Relaxed structures from a DFT study of TaN (P-6m2); WC-type structure, in shear on (11-20) along [0001]

They can include metastable forms, forms that only their symmetry keeps from distorting, and reference structures, such as a clean host or a free molecule. Many lattices were held, and may come from another functional.

The crystal (TaN), relaxed in r2SCAN with its shear strain held at 1.4% and its other strains free:
{"group": "C2", "cell": {"a": 2.937, "b": 5.085, "c": 2.885, "beta": 90.8}, "sites": [["N", "2b", 0, 0.3333, 0.5], ["Ta", "2a", 0, 0, 0]]}

The crystal (TaN), relaxed in r2SCAN with its shear strain held at 3.5% and its other strains free:
{"group": "C2", "cell": {"a": 2.941, "b": 5.084, "c": 2.885, "beta": 92.0}, "sites": [["N", "2b", 0, 0.3331, 0.5], ["Ta", "2a", 0, 0.0002, 0]]}

The crystal (TaN), relaxed in r2SCAN with its shear strain held at 7% and its other strains free:
{"group": "C2", "cell": {"a": 2.955, "b": 5.082, "c": 2.888, "beta": 93.99}, "sites": [["N", "2b", 0, 0.3325, 0.5], ["Ta", "2a", 0, 0.0008, 0]]}

The crystal (TaN), relaxed in r2SCAN with its shear strain held at 10.5% and its other strains free:
{"group": "C2", "cell": {"a": 2.978, "b": 5.078, "c": 2.892, "beta": 95.94}, "sites": [["N", "2b", 0, 0.3316, 0.5], ["Ta", "2a", 0, 0.0017, 0]]}

The crystal (TaN), relaxed in r2SCAN with its shear strain held at 14% and its other strains free:
{"group": "C2", "cell": {"a": 3.009, "b": 5.074, "c": 2.898, "beta": 97.85}, "sites": [["N", "2b", 0, 0.3303, 0.5], ["Ta", "2a", 0, 0.003, 0]]}

The crystal (TaN), relaxed in r2SCAN with its shear strain held at 17.5% and its other strains free:
{"group": "C2", "cell": {"a": 3.046, "b": 5.07, "c": 2.906, "beta": 99.71}, "sites": [["N", "2b", 0, 0.329, 0.5], ["Ta", "2a", 0, 0.0043, 0]]}

The crystal (TaN), relaxed in r2SCAN with its shear strain held at 21% and its other strains free:
{"group": "C2", "cell": {"a": 3.092, "b": 5.061, "c": 2.914, "beta": 101.5}, "sites": [["N", "2b", 0, 0.3276, 0.5], ["Ta", "2a", 0, 0.0058, 0]]}

The crystal (TaN), relaxed in r2SCAN with its shear strain held at 28% and its other strains free:
{"group": "C2", "cell": {"a": 3.203, "b": 5.042, "c": 2.929, "beta": 104.87}, "sites": [["N", "2b", 0, 0.3246, 0.5], ["Ta", "2a", 0, 0.0088, 0]]}

The crystal (TaN), relaxed in r2SCAN with its shear strain held at 24.5% and its other strains free:
{"group": "C2", "cell": {"a": 3.144, "b": 5.053, "c": 2.921, "beta": 103.22}, "sites": [["N", "2b", 0, 0.326, 0.5], ["Ta", "2a", 0, 0.0073, 0]]}

The crystal (TaN), relaxed in PBEsol with its shear strain held at 1.4% and its other strains free:
{"group": "C2", "cell": {"a": 2.926, "b": 5.066, "c": 2.872, "beta": 90.8}, "sites": [["N", "2b", 0, 0.3333, 0.5], ["Ta", "2a", 0, 0, 0]]}

The crystal (TaN), relaxed in PBEsol with its shear strain held at 3.5% and its other strains free:
{"group": "C2", "cell": {"a": 2.93, "b": 5.065, "c": 2.873, "beta": 92.0}, "sites": [["N", "2b", 0, 0.3331, 0.5], ["Ta", "2a", 0, 0.0002, 0]]}

The crystal (TaN), relaxed in PBEsol with its shear strain held at 7% and its other strains free:
{"group": "C2", "cell": {"a": 2.944, "b": 5.064, "c": 2.875, "beta": 93.99}, "sites": [["N", "2b", 0, 0.3325, 0.5], ["Ta", "2a", 0, 0.0008, 0]]}

The crystal (TaN), relaxed in PBEsol with its shear strain held at 10.5% and its other strains free:
{"group": "C2", "cell": {"a": 2.967, "b": 5.06, "c": 2.879, "beta": 95.94}, "sites": [["N", "2b", 0, 0.3316, 0.5], ["Ta", "2a", 0, 0.0017, 0]]}

The crystal (TaN), relaxed in PBEsol with its shear strain held at 14% and its other strains free:
{"group": "C2", "cell": {"a": 2.999, "b": 5.056, "c": 2.884, "beta": 97.85}, "sites": [["N", "2b", 0, 0.3303, 0.5], ["Ta", "2a", 0, 0.003, 0]]}

The crystal (TaN), relaxed in PBEsol with its shear strain held at 17.5% and its other strains free:
{"group": "C2", "cell": {"a": 3.038, "b": 5.052, "c": 2.889, "beta": 99.7}, "sites": [["N", "2b", 0, 0.329, 0.5], ["Ta", "2a", 0, 0.0043, 0]]}

The crystal (TaN), relaxed in PBEsol with its shear strain held at 21% and its other strains free:
{"group": "C2", "cell": {"a": 3.083, "b": 5.05, "c": 2.894, "beta": 101.49}, "sites": [["N", "2b", 0, 0.3274, 0.5], ["Ta", "2a", 0, 0.0059, 0]]}

The crystal (TaN), relaxed in PBEsol with its shear strain held at 24.5% and its other strains free:
{"group": "C2", "cell": {"a": 3.136, "b": 5.045, "c": 2.899, "beta": 103.21}, "sites": [["N", "2b", 0, 0.326, 0.5], ["Ta", "2a", 0, 0.0073, 0]]}

The crystal (TaN), relaxed in PBEsol with its shear strain held at 28% and its other strains free:
{"group": "C2", "cell": {"a": 3.193, "b": 5.04, "c": 2.904, "beta": 104.86}, "sites": [["N", "2b", 0, 0.3248, 0.5], ["Ta", "2a", 0, 0.0086, 0]]}

The crystal (TaN), relaxed in PBEsol with its shear strain held at 26.25% and its other strains free:
{"group": "C2", "cell": {"a": 3.165, "b": 5.044, "c": 2.9, "beta": 104.04}, "sites": [["N", "2b", 0, 0.3252, 0.5], ["Ta", "2a", 0, 0.0081, 0]]}

The crystal (TaN), relaxed in PBEsol with its shear strain held at 23.05% and its other strains free:
{"group": "C2", "cell": {"a": 3.114, "b": 5.046, "c": 2.896, "beta": 102.5}, "sites": [["N", "2b", 0, 0.3267, 0.5], ["Ta", "2a", 0, 0.0067, 0]]}

The crystal (TaN), relaxed in RPBE with its shear strain held at 1.4% and its other strains free:
{"group": "C2", "cell": {"a": 2.965, "b": 5.134, "c": 2.913, "beta": 90.8}, "sites": [["N", "2b", 0, 0.3333, 0.5], ["Ta", "2a", 0, 0, 0]]}

The crystal (TaN), relaxed in RPBE with its shear strain held at 3.5% and its other strains free:
{"group": "C2", "cell": {"a": 2.969, "b": 5.133, "c": 2.914, "beta": 92.0}, "sites": [["N", "2b", 0, 0.3331, 0.5], ["Ta", "2a", 0, 0.0002, 0]]}

The crystal (TaN), relaxed in RPBE with its shear strain held at 7% and its other strains free:
{"group": "C2", "cell": {"a": 2.983, "b": 5.13, "c": 2.917, "beta": 93.99}, "sites": [["N", "2b", 0, 0.3325, 0.5], ["Ta", "2a", 0, 0.0008, 0]]}

The crystal (TaN), relaxed in RPBE with its shear strain held at 10.5% and its other strains free:
{"group": "C2", "cell": {"a": 3.007, "b": 5.126, "c": 2.921, "beta": 95.94}, "sites": [["N", "2b", 0, 0.3316, 0.5], ["Ta", "2a", 0, 0.0018, 0]]}

The crystal (TaN), relaxed in RPBE with its shear strain held at 14% and its other strains free:
{"group": "C2", "cell": {"a": 3.039, "b": 5.121, "c": 2.928, "beta": 97.85}, "sites": [["N", "2b", 0, 0.3303, 0.5], ["Ta", "2a", 0, 0.003, 0]]}

The crystal (TaN), relaxed in RPBE with its shear strain held at 17.5% and its other strains free:
{"group": "C2", "cell": {"a": 3.078, "b": 5.117, "c": 2.934, "beta": 99.7}, "sites": [["N", "2b", 0, 0.3289, 0.5], ["Ta", "2a", 0, 0.0044, 0]]}

The crystal (TaN), relaxed in RPBE with its shear strain held at 21% and its other strains free:
{"group": "C2", "cell": {"a": 3.123, "b": 5.112, "c": 2.942, "beta": 101.49}, "sites": [["N", "2b", 0, 0.3274, 0.5], ["Ta", "2a", 0, 0.006, 0]]}

The crystal (TaN), relaxed in RPBE with its shear strain held at 24.5% and its other strains free:
{"group": "C2", "cell": {"a": 3.177, "b": 5.103, "c": 2.95, "beta": 103.21}, "sites": [["N", "2b", 0, 0.3259, 0.5], ["Ta", "2a", 0, 0.0075, 0]]}

The crystal (TaN), relaxed in RPBE with its shear strain held at 28% and its other strains free:
{"group": "C2", "cell": {"a": 3.234, "b": 5.097, "c": 2.957, "beta": 104.87}, "sites": [["N", "2b", 0, 0.3245, 0.5], ["Ta", "2a", 0, 0.0088, 0]]}

The crystal (TaN), relaxed in RPBE with its shear strain held at 26.25% and its other strains free:
{"group": "C2", "cell": {"a": 3.206, "b": 5.102, "c": 2.952, "beta": 104.04}, "sites": [["N", "2b", 0, 0.3251, 0.5], ["Ta", "2a", 0, 0.0083, 0]]}

The crystal (TaN), relaxed in RPBE with its shear strain held at 23.15% and its other strains free:
{"group": "C2", "cell": {"a": 3.155, "b": 5.107, "c": 2.946, "beta": 102.56}, "sites": [["N", "2b", 0, 0.3265, 0.5], ["Ta", "2a", 0, 0.0068, 0]]}
